Calculated properties

Crystal & Case & Method & Remark & ⁶⁷Zn NMR quadrupolar coupling parameter C_Q [MHz] & Electric field gradient asymmetry parameter \\
\hline
InGaZnO4 with an amorphous structure & Zn atom (with a share of the trapped electrons; neighbours O at 2.02, 2.05 and 2.08 Å; nearest metal Ga at 2.50 Å; 1.48 Å from the defect) at an O vacancy (charge 0; the missing O was bonded to 1 Ga and 2 Zn; nearest metals Ga at 1.5 Å, Zn at 1.5 Å, Zn at 2.2 Å, Ga at 3.2 Å and Ga at 3.6 Å) & HSE06 on r2SCAN geometries & such values missed their lab check; a learned potential made the glass & 27.1 & 0.44 \\